At the PET-OMAD-S (machine-learned potential) level, lead bismuth telluride (PbBi2Te4) (I-4m2) shows a softest optical mode frequency at q = 0 (negative if unstable) of -65.32 cm-1. According to WC, strontium tantalum tin oxide (Sr2TaSnO6) (P4/mmm) has an electronic density of states near the Fermi level (within about 0.2 eV) of 0.120 states/eV per atom. According to PBEsol, strontium lead titanium oxide (SrPbTi2O6) (P4/mmm) ((001) plane strained biaxially by -3%) (remark: doubtful) has an electron effective mass m* of 0.61 m₀. According to HSE06@PBE, Zn4S3Te (P3m1) has a theoretical bandgap of 1.11 eV. According to GFN1-xTB (tight binding), AlB3N4 (Imm2) (at 1 GPa) (remark: doubtful: it relaxed to a cell whose proportions differ from the given one's by over 8%) has an atomic volume of 10.6 Å3/atom. At the vdW-DF2 level, Mg2ScTa (Pmm2) shows an electronic density of states near the Fermi level (within about 0.2 eV) of 0.924 states/eV per atom. At the TPSS level, ordered MoSi0.5Ge1.5 (Pm) (at 5 GPa) shows an electronic density of states near the Fermi level (within about 0.4 eV) of 0.124 states/eV per atom. According to r2SCAN, zinc-blende BeO ((111) plane strained biaxially by +0.8%) has a strain energy E_s of 1.332 meV atom⁻¹ and an average in-plane stress (tensile positive) of 4.401 GPa. At the vdW-DF-C09 level, potassium niobium oxide (KNbO3) (R-3) shows a theoretical bandgap of 3.89 eV. According to PBEsol, GaAlNP (Pmc21) has a first-shell Al bond distance (max.) of 1.901 angstrom. According to PBE+D3(BJ), ordered InTe0.5Se0.5 (Cm) ((001) plane strained biaxially by -3.6%) has an average in-plane stress (tensile positive) of -2.700 GPa. According to PBE, antiperovskite Sc3BIn (Pm-3m) has a formation enthalpy of -0.41 eV/atom. According to SCAN, high quartz (SiO2) (remark: doubtful: it includes the strain energy of another functional's geometry) has an energy relative to the P1 phase of -37.46 meV atom⁻¹. According to PBE, ordered Ta0.5Nb0.5As0.5P0.5 (P3m1) has an a of 3.368 angstrom, a unit-cell parameter c of 6.837 angstrom, a ρ of 9.388 g/cm^3, a mean nearest-neighbour distance of 2.565 angstrom, a distance from arsenic to the closest atom in its first coordination shell of 2.633 angstrom and a first-shell As bond distance (max.) of 2.640 angstrom. According to r2SCAN, ruthenium silicide (RuSi) (P63/mmc) has an electronic density of states near the Fermi level (within about 0.2 eV) of 0.490 states/eV per atom and a mean carrier speed at the Fermi energy of 2.442 10⁵ m/s. According to PET-OMat-S (machine-learned potential), Ga2PAs (P3m1) (-3% biaxial strain in the (10-10) plane) has an atomic volume of 21.4 Å3/atom.